DFT results

r2SCAN run on Zr32O9N27 [P31m], (10-11) surface finished: surface formation energy = 2.00 J/m2